HSE06+TS (on r2SCAN+D4's structures) run on Te2SeO7 (No. 31), scheme: MBD, parts: layers finished: interlayer binding energy at the HSE06+TS level = 35.4 meV Å⁻²
HSE06+TS (on r2SCAN+rVV10's structures) run on Mg2Ga2SeS4 (P-3m1), scheme: MBD-FI, parts: layers finished: interlayer binding energy at the HSE06+TS level = 22.2 meV Å⁻²
HSE06+TS (on r2SCAN+D4's structures) run on PtTe2 (platinum ditelluride) (No. 164), scheme: MBD-FI, parts: layers finished: interlayer binding energy at the HSE06+TS level = 31.4 meV Å⁻²
HSE06+TS (on r2SCAN+rVV10's structures) run on Sn3Bi2Te6 (No. 166), scheme: MBD-FI, parts: layers finished: interlayer binding energy at the HSE06+TS level = 15.7 meV Å⁻²
HSE06+TS (on r2SCAN+rVV10's structures) run on Sn3Te4 (No. 166), scheme: MBD-FI, parts: layers finished: interlayer binding energy at the HSE06+TS level = 21.1 meV Å⁻²
HSE06+TS run on rhombohedral dibismuth tritelluride, scheme: MBD-FI, parts: layers finished: interlayer binding energy at the HSE06+TS level = 15.6 meV Å⁻²
HSE06+TS (on r2SCAN+rVV10's structures) run on Nb9IrS20 (No. 2), scheme: MBD-FI, parts: layers finished: interlayer binding energy at the HSE06+TS level = 34.0 meV Å⁻²
HSE06+TS (on r2SCAN+rVV10's structures) run on β-iron monoselenide (No. 129), scheme: MBD-FI, parts: layers finished: interlayer binding energy at the HSE06+TS level = 30.95 meV Å⁻²
HSE06+TS (on r2SCAN+rVV10's structures) run on Al2Mg2Se5 (No. 164), scheme: MBD-FI, parts: layers finished: interlayer binding energy at the HSE06+TS level = 20.3 meV Å⁻²
HSE06+TS (on r2SCAN+rVV10's structures) run on Ge3Sb2O9 (No. 176), scheme: MBD-FI, parts: layers finished: interlayer binding energy at the HSE06+TS level = 37.6 meV Å⁻²
HSE06+TS (on r2SCAN+U+rVV10's structures) run on Mg7Sb10O18Br8 (P-1), scheme: MBD-FI, parts: layers finished: interlayer binding energy at the HSE06+TS level = 17.9 meV Å⁻²
HSE06+TS run on InAsSe (No. 62), scheme: MBD-FI, parts: layers finished: interlayer binding energy at the HSE06+TS level = 22.1 meV Å⁻²